Pm on Bi's site in Bi4Ge3O12 (I-43d) (in the growth that favours it most) was studied in r2SCAN with HSE06 band edges, where its formation energy with Fermi level in mid gap equals 0.31 eV.
Within r2SCAN with HSE06 band edges, interstitial Si in bridgmanite (MgSiO3) (Pnma) (in the growth that favours it most) (remark: further charges may be stable) is found to have a formation energy with Fermi level in mid gap of 6.52 eV.
Within r2SCAN with HSE06 band edges, a Zn-on-S antisite (Zn_S) in ZnSr2S3 (Pnma) (Wyckoff 4c, x = 0.01, y = 0.25, z = 0.4, in the chemical potential limit that most favors the defect) is found to have a formation energy with Fermi level in mid gap of 2.23 eV.
A Li-for-Mg substitution (Li_Mg) in Pt3Mg2O8 (C2/m) (equilibrated with the crystal's decomposition phases) was studied in r2SCAN with HSE06 band edges (remark: further charges may be stable), where its formation energy with Fermi level in mid gap equals 0.10 eV.
Within r2SCAN with HSE06 band edges, Si on Ge's site in NbRhGe (F-43m) (in the growth that favours it most) is found to have a formation energy with Fermi level in mid gap of 0.67 eV.
Within r2SCAN with HSE06 band edges, a Be-on-Ge antisite (Be_Ge) in ZnBeGe2As4 (I-42m) (at the allowed chemical potentials that minimize its formation energy) (remark: further charges may be stable) is found to have a formation energy with Fermi level in mid gap of 0.96 eV.
Within r2SCAN with HSE06 band edges, Nd vacancy in BaNdGaO4 (P212121) (in the growth that favours it most) is found to have a formation energy with Fermi level in mid gap of 1.43 eV.
Within r2SCAN with HSE06 band edges, a K-for-Cs substitution (K_Cs) in CsN2H5 (Pnma) (equilibrated with the crystal's decomposition phases) is found to have a formation energy with Fermi level in mid gap of 0.23 eV.
Within r2SCAN+rVV10 with HSE06 band edges, a Si-for-vanadium substitution (Si_V) in VNbCu6Te8 (P-42m) (at the allowed chemical potentials that minimize its formation energy) (remark: further charges may be stable) is found to have a formation energy with Fermi level in mid gap of 0.96 eV.
Within r2SCAN with HSE06 band edges, a Sr vacancy defect (Vac_Sr) in Ca4SrO5 (C2/m) (at the allowed chemical potentials that minimize its formation energy) is found to have a formation energy with Fermi level in mid gap of 0.29 eV.
Within r2SCAN with HSE06 band edges, a Ca vacancy defect (Vac_Ca) in grossular garnet Al2Ca3Si3O12 (at the allowed chemical potentials that minimize its formation energy) (remark: further charges may be stable) is found to have a formation energy with Fermi level in mid gap of 0.71 eV.
A Br-for-Te substitution (Br_Te) in InSiTe3 (C2/m) (8j site at (0.24, 0.17, 0.74), most favorable growth conditions for the defect) was studied in r2SCAN+rVV10 with HSE06 band edges (remark: further charges may be stable), where its formation energy with Fermi level in mid gap equals 0.20 eV.
Within r2SCAN+rVV10 with HSE06 band edges, a N-for-O substitution (N_O) in Bi2BaO4 (C2/m) (4i, frac. coords. 0.08 0 0.17, growth conditions minimizing the defect's E_form) is found to have a formation energy with Fermi level in mid gap of 2.98 eV.
A N-for-Te substitution (N_Te) in rock-salt PbTe (at the allowed chemical potentials that minimize its formation energy) was studied in r2SCAN+rVV10 with HSE06 band edges, where its formation energy with Fermi level in mid gap equals 3.30 eV.
H at an interstitial site (H_i) in ZnSr2N2 (I4/mmm) (at the allowed chemical potentials that minimize its formation energy) was studied in r2SCAN with HSE06 band edges (remark: further charges may be stable), where its formation energy with Fermi level in mid gap equals 0.34 eV.
Li at an interstitial site (Li_i) in rutile GeO2 (P42/mnm) (at the allowed chemical potentials that minimize its formation energy) was studied in r2SCAN with HSE06 band edges, where its formation energy with Fermi level in mid gap equals 0.58 eV.